Computed values

1. electron-attachment-induced SiH₃ loss from gas-phase Rh(SiH₃)(CO)₃ giving Rh(CO)₃⁻: r2SCAN-D4//ωB97X-D3(BJ) (remark: not checked against measurements) thermochemical onset at 0 K 0.18 eV
2. organosilica glass (SiCOH) with equimolar CH3 and Si (model composition Si₂₂C₂₂O₃₃H₆₆), reaction Si-CH3 + HCl → Si-Cl + CH4 of one molecule with one Si-CH3 bond, representative scissile bond of 1.84 Å, attacked Si center bearing 3 O and 1 C, departing C bearing 3 H and 1 Si, angled 110°, 111° and 112° from that bond: r2SCAN+rVV10 (remark: barely checked against measurements; the glass is a bond-switching model; probably about 0.2 eV too low, to judge by coupled cluster on molecules) ETS (vs. free gas + empty glass) 1.61 eV, Ea (from the molecule's lowest state next to the bond) 2.05 eV
3. monoclinic HfO₂, O vacancy adjacent to a F substitutional on O, charge 0, spin 1/2, on the O site with 4 Hf at a mean 2.20 Å and the O site with 3 Hf at a mean 2.08 Å, about C1 symmetry, nucleus: F with 3 Hf at 2.13 to 2.26 Å, part of the defect, 2.21 Å from the atom with the most spin: PBEsol on HSE06 geometries (remark: in a test radical the isotropic part was over 25% off the all-electron value) isotropic ¹⁹F hyperfine coupling constant 18.7 MHz, ¹⁹F axial hyperfine parameter (A∥ − a_iso)/2 18.9 MHz
4. H-free amorphous silicon oxycarbide (9% C) with one extra La atom, q = +3, average of the lowest-energy sites of the cells: r2SCAN (remark: this method missed its lab check; the glass is a bond-switching model) shortest interatomic distance from La 2.20 Å
5. the gas-phase reaction BH2(NEt2) → BH + HNEt2: r2SCAN-D4//PBE0-D3(BJ) (remark: not checked against measurements; the program warned about an electronic state) reaction enthalpy ΔHr at T = 298 K 524.6 kJ/mol
6. amorphous In-Ga-O with In:Ga = 3:1, O vacancy holding one H (charge 0; as H on metal; the missing O was bonded to 4 In; nearest metals In at 1.9 Å, In at 2.0 Å, In at 2.4 Å, In at 3.8 Å and In at 3.8 Å): r2SCAN (remark: not checked against measurements; a learned potential made the glass; it may ionize in a larger cell; this form is never the stable one in HSE06) rms EPR linewidth ΔB_rms (whole pattern, In, Ga and H hyperfine structure) 408.7 mT, standard deviation of the full EPR spectrum due to In, Ga and H hyperfine splittings excluding the largest-contributing nucleus 64.0 mT, spin-density participation ratio normalised to a cell of about 180 atoms 0.061
7. CaCo2Si2 (space group I4/mmm), r2SCAN structure: r2SCAN + Boltzmann transport with a constant mean free path (remark: not checked against measurements) orbital contribution to the transverse MR ratio (3-axis avg., B·λ = 100 T·nm) 0.41 %, orbital contribution to the transverse MR ratio (3-axis avg., B·λ = 1000 T·nm) 13 %, orbital LMR at B × MFP = 100 T nm (mean of three axes) 0.12 %, orbital LMR at B × MFP = 1000 T nm (mean of three axes) 5.6 %
8. HPO₄ dianion in water, singlet, protonated at phosphoryl O; ligand, in any protonation state: phosphate: B3LYP-D4/C-PCM with no outer waters bond distance d(O–H) for the H with the most positive atomic charge 0.970 Å, zero point energy EZP 65.9 kJ/mol
9. vacuum-separated ZrO₂ (111) slab containing 5 cation layers and constructed from the monoclinic structure (space group P21/c), 4 O adsorbed as peroxide per 49 Å² cell on each surface: one-shot HSE06 on r2SCAN+rVV10 orbitals and geometries (remark: not checked against measurements) surface energy γ (mean of both faces, relative to the crystal and free O2 at 0 K) 2.07 J/m2, energy above the monoclinic bulk (space group P21/c), with O₂ referenced to the free molecule at 0 K 639.2 meV per cation, reaction energy per O added to the bare film as a peroxide from O₂ (negative if favourable) 0.640 eV, ionisation energy minus that of the adsorbate-free film (taken from the bulk valence band edge, mean of both sides) 1.20 eV
10. H/Si(110) (H-capped everywhere but the reacting site), band of the bend of SiH bonded to Ge and two Si (2 modes per cell) at the reacting site after the step Cl* + H* → HCl(g) (at two bonded surface atoms (Ge-Cl and Ge-H)), simulation cell of 1.3 nm²: rev-vdW-DF2 (remark: not checked against measurements; the product may have lower forms) integrated IR absorption intensity per cell, polarised along the surface normal 2.2 km/mol
11. single Rh adatom at an A-type step on Rh(111) with Si in every other edge site: r2SCAN+rVV10 (remark: the adatom is metastable, as it's lower once it enters or rearranges the surface; the slab's magnetism may be an artefact; the added element's arrangement is assumed) energy change for attachment to the step from the lower terrace, relative to the terrace site -1.363 eV
12. gas-phase DEA reaction SnOI + e⁻ → SnO⁻ + I: ωB97M-V//ωB97X-D3(BJ) (remark: not checked against measurements) thermochemical onset at 0 K 0.11 eV